First-principles data

BaLiTeF (P4/nmm)
functional: AM05
computed direct gap Eg,dir: 2.589 eV

Al4N2AsSb (P3m1), pressure: 10 GPa
functional: DFT (PBEsol)
atomic volume: 14.5 Å^3/atom

Al3Ni2Ru3Ti2 (P4mm)
functional: MN15-L
DOS near EF (about ±0.2 eV): 0.322 states/eV per atom

LiNbO3-type zinc metastannate, ε_[1-100] = +2.4%, uniaxial
functional: WC
computed bandgap: 1.27 eV
experiment: unstrained ZnSnO3 (R3c): band gap 3.4 eV